First-principles data

[ωB97X-D3(BJ)] transition state of the gas-phase protolysis MoH(NH2)Cp2 + NH3 → Mo(NH2)2Cp2 + H2, singlet path: Mo-H distance (breaking bond) = 1.85 Å, Mo-H Mayer bond order (breaking bond) = 0.44, H-N distance (breaking bond) = 1.40 Å, H-N Mayer bond order (breaking bond) = 0.33, Mo-N distance (forming bond) = 2.10 Å, Mo-N Mayer bond order (forming bond) = 0.65
[RPBE//r²SCAN+rVV10] α-cristobalite SiO2(101) surface with a single-silanol density of 4.9 nm⁻², reaction O-AlEt2* + OH → O-AlEt(OH)* + Et (ligand's substitution by a radical; following O-H* + AlEt3 → O-AlEt2* + C2H6; the grafted Al is bonded to one O and one OH of the surface), 1.63 nm² cell (remark: not checked against measurements; the surface has already gained unpaired spins): activation barrier (from the adsorbed state) = 0.16 eV
[r²SCAN+rVV10] Na2Si2O5 (amorphous), reaction Na-O + NH3 → Na-NH2 + H-O of one molecule with one Na-O bond, at one 2.27 Å bond picked for a low transition state, with the attacked Na bonded to 4 O, and the leaving O to 1 Si and 3 Na at angles of 88°, 120° and 139° to the bond, at the transition state (remark: a learned potential made the glass; other bonds change too; a higher saddle may lie on the way): distance from the attacked Na to the leaving O = 3.78 Å, distance from the attacked Na to the molecule's N = 2.38 Å, distance from the molecule's N to the transferred H = 2.80 Å, distance from the leaving O to the transferred H = 0.97 Å
[RPBE] Cu at the coincidence interface of Mo(110) with N-terminated WC-type TaN(0001), one solute atom per 1.05 nm², matched at 15:14 surface cells, rotated by 0.4°, TaN strained by 1.4% and -0.7% (remark: not checked against measurements; an idealized interface, with no sites tried inside the TaN): segregation energy from a substitutional site in bulk Mo (negative if bound) (most stable site) = -0.38 eV
[RPBE//rev-vdW-DF2] the reaction HCOOH* → CHOH* + O* on Ru(10-15) precovered with 2.2 tmm per nm², 1.35 nm² cell, tmm: trimethylenemethane (remark: the layer has a lower arrangement that the search missed; counts from the reactant's rearranged layer; the search may have missed a lower arrangement of the layer; any barrier to entering the layer is left out): energy of the transition state relative to the gas-phase reactant = 0.34 eV
[GGA-PBEsol] adsorbate-free Al(111), band of the antisymmetric C-H stretch of CH3 bonded to Si (4 modes per cell) at the reacting site after the step SiMe3* → SiMe2* + Me* (earlier: SiMe3(NMe2) dissociates at its bond to NMe2), 1.1 nm² cell (remark: such values missed their lab check in r2SCAN+rVV10; the product may have lower forms): harmonic wavenumber (intensity-weighted mean) = 3015 cm-1
[r²SCAN with half a core hole] amorphous oxide of In and Ga in the atomic ratio 1:2, O atom (neighbours Ga at 1.86 Å (which has 4 O), Ga at 1.88 Å (4 O), In at 2.10 Å (6 O); 2.23 Å from the defect) at an O vacancy (charge 0; the missing O was bonded to 3 In and 1 Ga; nearest metals In at 1.7 Å, Ga at 2.1 Å, In at 2.3 Å, In at 2.4 Å and Ga at 3.0 Å), 1 eV broadening, energy scale calibrated to ZnO's measured peak (remark: such values missed their lab check; a learned potential made the glass): onset of the O K-edge absorption (where the cross-section reaches 0.25 Mb) = 532.26 eV, centroid of the O K-edge absorption (over 528 to 548 eV) = 539.19 eV, peak energy of the O K-edge absorption (1st of 3 peaks) = 535.2 eV, peak energy of the O K-edge absorption (2nd of 3 peaks) = 538.8 eV, peak energy of the O K-edge absorption (3rd of 3 peaks) = 545.9 eV
[transition-state theory on RPBE//r²SCAN+rVV10] a-HfF4, ligand transfer F* + Zn(CH3)2 → CH3* + ZnF(CH3), which hands CH3 to a top Hf atom (originally bonded to 6 F), 1.39 nm² cell (remark: r2SCAN+rVV10 missed its lab check on barriers; one site of one small amorphous model; the products lie above the transition state; this method's largest rise lies between other states): log10 of the rate of crossing the barrier in s⁻¹ (from the gas at 1 Torr, per free site, 150 °C) = -6.7, log10 of the rate of crossing the barrier in s⁻¹ (from the gas at 1 Torr, per free site, 250 °C) = -5.3, log10 of the rate of crossing the barrier in s⁻¹ (from the gas at 1 Torr, per free site, 350 °C) = -4.3
[r²SCAN + T-matrix and Boltzmann transport] alpha-gallium sesquioxide, Zn substituting for Ga (ZnGa), charge +1, 2 unpaired electrons, no free-carrier scattering, 1e20 defects/cm³, averaged over directions (remark: this method missed its lab check on dopants that give free carriers; the defect's scattering is probably a little low; leaves out scattering by the defect's spin or reorientation; the change in the bonds probably reaches beyond the atoms calculated; sensitive to a small gap between the defect's levels): lattice thermal conductivity at 200 K = 25.0 W/(m K), lattice thermal conductivity at 400 K = 11.1 W/(m K), lattice thermal conductivity at 600 K = 7.30 W/(m K)
[HSE] ordered AlSb0.75As0.25 (No. 215), C substituting for Al (CAl), an ordered alloy (remark: this method missed its lab check on levels): zero phonon line (hole capture at charge 0) = 0.82 eV, relaxation energy (hole capture at charge 0) = 0.16 eV, mean phonon energy (hole capture at charge 0) = 28 meV, lower bound on the Huang Rhys factor (hole capture at charge 0) = 5.6, classical barrier to nonradiative capture (hole capture at charge 0) = 0.71 eV, emission peak if radiative (hole capture at charge 0) = 0.67 eV
[r²SCAN ΔSCF on r²SCAN+rVV10 geometries] pristine C54 TiSi2(001), Co atom (bonded to 5 C, and to Si of the surface; one of 2 alike) of intact adsorbed dicobalt hexacarbonyl tert-butylacetylene, coverage 0.64 per nm² (remark: its lab check passed, but had no case like this; the thin slab distorts; the surface is metastable, as it has a lower form; partly dissociated, with a bond stretched by over 18%; its calibration, in a metal, may not carry over; less sure for a transition metal in a compound): core-level Co 2p3/2 binding energy (from the Fermi level, calibrated to one measured line) = 779.25 eV
[PBEsol on rescaled r²SCAN geometries] hafnium metal (Hf) (No. 194), C bound to a monovacancy, vacancies in equilibrium, under 1 bar each of CH4 and H2, if no compound forms (remark: not checked against measurements; a site further from the vacancy may bind it more; beyond the dilute limit, so only a formal value): log10 of the solubility in C atoms per host atom (800 °C) = -0.9
[r²SCAN] antipolar orthorhombic (Pbca) ZrO2 with Mg on 3.12% of the cation sites and Mo on 3.12% of the cation sites, stress-free, one quasi-random Zr30MgMoO64 cell (remark: not checked against measurements): shortest edge of the pseudocubic cell = 5.036 Å, middle edge of the pseudocubic cell = 5.092 Å, longest edge of the pseudocubic cell = 5.257 Å
[HSE] monoclinic zirconium(IV) oxide, complex formed by La substituting for Zr and Sc substituting for Zr (LaZr–ScZr), charge -1, spin 1/2, about C1 symmetry, nucleus: La with 7 O at 2.25 to 2.48 Å, part of the defect, 2.37 Å from the atom with the most spin (remark: this charge is never the stable one): net spin on the atom (in its Voronoi cell) = 0.022 electrons, net s spin on the atom (in its PAW sphere) = 0.003 electrons, net p spin on the atom (in its PAW sphere) = 0.013 electrons, net d spin on the atom (in its PAW sphere) = 0.004 electrons, net f spin on the atom (in its PAW sphere) = 0.003 electrons
[rev-vdW-DF2] Si(111), with one OH on each top Si atom, band of the Si-O stretch of OH bonded to Si (one mode per cell), 1.2 nm² cell (remark: an idealized termination): mean length of the stretching bonds = 1.688 Å
[r²SCAN] β-trisilicon tetranitride (No. 176), Ir substituting for Si (IrSi), charge +1: displacement of Ir from the lattice site = 0.27 Å
[harmonic transition-state theory on RPBE//rev-vdW-DF2] the reaction SiH3Cl* → SiH2Cl* + H* on Si-terminated Mo3Si(110) precovered with 3.7 N(CH3)2 per nm², 1.35 nm² cell (remark: the layer rearranges into a higher form than its reference, and a lower one may exist; the search may have missed a lower arrangement of the layer): log10 of the backward rate constant in s⁻¹ (300 °C, per site at unit coverages) = 10.4, log10 of the reaction probability per collision from the gas (300 °C, if the layer doesn't block it) = -5.6
[optB88-vdW on rev-vdW-DF2 geometries] bare AlN(10-10), ordered monolayer of C6H6O (R-OH → RO* + H*, R = phenyl, H* on a surface anion), 3.24 molecules per nm², 1 per cell (remark: this kind of calculation missed its lab check; such changes were mostly too negative): change in work function on coating (the step in the vacuum level, with no band bending) = -0.85 eV
[r²SCAN on r²SCAN+rVV10 geometries] bare (111) surface of cubic bixbyite In2O3, S atom (in SH; bonded to H, and to 2 In of the surface) of reacted H2S (split into SH (on In) and H (on O)), coverage 0.56 per nm² (remark: other products may be lower): Bader charge of S (ground state) = -0.52 e, Bader charge of S (with the core hole, counting its charge) = -0.31 e, adsorbate's gain of Bader electrons with the core hole (which overstates the charge transfer) = 0.39
[ωB97M-V/SMD//B3LYP-D4 with no outer waters] aqueous [Ce(C3H2O4)2(OH)(H2O)2]²⁻, distorted pentagonal bipyramidal, doublet, ligand bound by 4 carboxyl O; ligand, in any protonation state: malonate: lowest Wiberg bond order from Ce to the ligand's carboxyl O = 0.36, highest Wiberg bond order from Ce to the ligand's carboxyl O = 0.42, Wiberg bond order from Ce to hydroxide = 0.86, lowest Wiberg bond order from Ce to water = 0.23, highest Wiberg bond order from Ce to water = 0.25
[r²SCAN+rVV10 with PBEsol's Born charges and ε∞] rutile TiO2 with 2 In_Ti and 2 H_i per 8-f.u. cell, lowest arrangement found, stress-free, space group Pm, the ideal rutile cell's axes a ≤ b, single domain at 0 K and fixed strain (remark: this method missed its lab check; another form of the cell is lower in this method; the cell is polar, so this may be a frozen ferroelectric's response; undoped rutile TiO2 comes out much too soft): permittivity between fields of ±1 MV/cm (along b) = 74.7, polarization induced by 1 MV/cm (along b, in the stiffer sense) = 5.57 μC/cm², energy density stored at 1 MV/cm (along b, in the stiffer sense) = 2.66 J/cm³, polarization induced by 1 MV/cm (along b, in the softer sense) = 7.49 μC/cm², energy density stored at 1 MV/cm (along b, in the softer sense) = 3.89 J/cm³
[HSE] SiO2/Si0.75Ge0.25(110) strained to Si, Si atom (bonded to 3 O at 1.60 to 1.64 Å and 1 Si at 2.42 Å; 1.2 Å from the defect's centre; 1.8 Å into the amorphous SiO2 from the interface) at an O vacancy (charge 0; 0.6 Å into the amorphous SiO2 from the interface) in a stack (remark: one small model of the interface): intrinsic-atomic-orbital (IAO) charge of Si (ground state) = 1.48 e
[r²SCAN] In-Ga-Zn oxide (amorphous, 2:1:3 metal atomic ratio), In atom (bonded to 6 O; 3.55 Å from the defect) at an O vacancy (charge +2; the missing O was bonded to 1 Ga and 3 Zn; nearest metals Zn at 2.2 Å, Ga at 2.2 Å, Zn at 2.2 Å, Zn at 2.6 Å and Ga at 3.2 Å) (remark: not checked against measurements; a learned potential made the glass; includes a lasting rearrangement of the glass; without the cell's charged background, about 0.2 eV higher per unit of positive charge; with the core hole its sign may differ): initial-state In 1s binding-energy shift (relative to its element's mean in the defect-free film) = -0.01 eV, initial-state In 1s binding-energy shift (relative to the same atom without the defect) = 0.27 eV
[harmonic transition-state theory on RPBE//rev-vdW-DF2] the reaction Si3H8* → SiH3SiH2* + SiH3* on Co/Si-terminated CoSi(100) precovered with 1.3 iPr-amd per nm², 1.56 nm² cell, iPr-amd: N,N'-diisopropylacetamidinate: log10 of the backward rate constant in s⁻¹ (300 °C, per site at unit coverages) = 1.2, log10 of the reaction probability per collision from the gas (300 °C, if the layer doesn't block it) = -1.3